Relaxed structures from a DFT study of the etch step (*As)2(*AsH)GaF → the surface without it + GaF(g) (GaF leaving; once the site has reacted with 1 HF) on bare GaAs(110)

They can include metastable forms, forms that only their symmetry keeps from distorting, and reference structures, such as a clean host or a free molecule. Many lattices were held, and may come from another functional. Learned potentials proposed many of the starting structures, and made any amorphous part.

A slab (30 As, 1 F, 30 Ga and 1 H atoms), relaxed in r2SCAN+rVV10 with the first 24 atoms held:
62
Lattice="11.9803 0 0 0 11.2952 0 0 0 25" pbc="T T F"
As 1.997 1.584 6
As 5.99 1.583 6.001
As 9.984 1.584 6
As 1.997 7.231 6
As 5.99 7.231 6
As 9.984 7.231 6
Ga 0 0.397 6.671
Ga 3.993 0.396 6.671
Ga 7.987 0.396 6.671
Ga 0 6.044 6.671
Ga 3.993 6.044 6.671
Ga 7.987 6.044 6.671
Ga 1.996 2.787 8.159
Ga 5.99 2.787 8.159
Ga 9.984 2.787 8.159
As 0 4.211 8.239
As 3.993 4.21 8.239
As 7.987 4.21 8.239
Ga 1.997 8.434 8.158
Ga 5.99 8.434 8.159
Ga 9.984 8.434 8.158
As 0 9.858 8.238
As 3.993 9.858 8.238
As 7.987 9.858 8.238
Ga 7.996 0.004 10.229
As 1.995 1.44 10.238
As 5.983 1.419 10.211
As 9.989 1.435 10.239
Ga 0.003 5.635 10.242
Ga 3.989 5.651 10.239
Ga 7.993 5.653 10.237
As 1.99 7.081 10.233
As 5.992 7.088 10.243
As 9.995 7.081 10.233
Ga 0.007 11.292 10.242
Ga 3.975 11.288 10.244
Ga 5.981 2.848 12.204
As 0.014 4.205 12.242
As 7.996 4.224 12.243
As 7.992 9.836 12.207
As 0.011 9.871 12.249
As 3.982 9.894 12.233
Ga 2.002 2.751 12.338
Ga 9.99 2.794 12.308
As 3.971 4.227 12.252
Ga 2.018 8.439 12.304
Ga 5.951 8.444 12.325
Ga 10.004 8.43 12.308
Ga 8.154 0.321 13.801
Ga 0.022 0.403 13.84
Ga 0.012 6.056 13.799
Ga 3.991 6.084 13.815
Ga 7.978 6.075 13.804
As 5.954 1.301 14.126
Ga 3.764 0.024 14.208
As 1.972 1.625 14.518
As 10.014 1.617 14.509
As 9.989 7.241 14.472
As 1.991 7.264 14.483
As 5.991 7.263 14.497
H 6.121 2.256 15.286
F 3.966 10.234 15.612

A slab (30 As, 1 F, 30 Ga and 1 H atoms), relaxed in r2SCAN+rVV10 with the first 24 atoms held:
62
Lattice="11.9803 0 0 0 11.2952 0 0 0 25" pbc="T T F"
As 1.997 1.584 6
As 5.99 1.583 6.001
As 9.984 1.584 6
As 1.997 7.231 6
As 5.99 7.231 6
As 9.984 7.231 6
Ga 0 0.397 6.671
Ga 3.993 0.396 6.671
Ga 7.987 0.396 6.671
Ga 0 6.044 6.671
Ga 3.993 6.044 6.671
Ga 7.987 6.044 6.671
Ga 1.996 2.787 8.159
Ga 5.99 2.787 8.159
Ga 9.984 2.787 8.159
As 0 4.211 8.239
As 3.993 4.21 8.239
As 7.987 4.21 8.239
Ga 1.997 8.434 8.158
Ga 5.99 8.434 8.159
Ga 9.984 8.434 8.158
As 0 9.858 8.238
As 3.993 9.858 8.238
As 7.987 9.858 8.238
Ga 3.97 0.015 10.224
Ga 7.971 0.002 10.242
Ga 11.95 0.023 10.196
As 1.986 1.425 10.161
As 9.962 1.449 10.241
As 2.035 7.013 10.186
As 10.006 7.015 10.209
As 5.981 1.449 10.253
Ga 0.047 5.569 10.278
Ga 4.053 5.618 10.272
Ga 7.979 5.649 10.273
As 5.973 7.177 10.33
Ga 1.936 8.461 12.129
As 11.902 9.804 12.065
Ga 9.937 8.397 12.224
Ga 2.184 2.518 12.339
As 0.164 4.052 12.268
As 4.049 4.173 12.306
As 8.095 4.215 12.286
As 7.994 9.912 12.273
Ga 10.104 2.71 12.383
Ga 6.105 2.771 12.358
Ga 5.867 8.666 12.443
As 3.722 10.137 12.351
Ga 11.949 5.944 13.732
Ga 4.042 6.081 13.812
Ga 7.964 6.104 13.804
Ga 8.34 0.442 13.861
As 2.68 0.619 13.941
Ga 0.264 11.189 14.016
As 1.923 7.242 14.305
As 6.196 1.389 14.392
As 10.039 7.239 14.428
As 10.387 1.471 14.526
As 5.976 7.321 14.53
H 6.828 2.552 15.158
Ga 0.49 9.168 15.554
F 0.518 8.53 17.202
